- Cs4PaNp3S12 (space group Im-3m): r2SCAN+rVV10 density of states at the Fermi level 0.21 per eV per atom
- MgMoSn4 (space group I4/mcm): r2SCAN (remark: metallic, and in good metals electrons carry most of the heat) Pugh's ratio B/G 1.86, longitudinal sound velocity 4.17 km s⁻¹, transverse acoustic velocity 2.34 km s⁻¹, v_m 2.60 km s⁻¹, Debye temperature θ_D 273 K, minimum lattice contribution to the thermal conductivity 0.61 W/m-K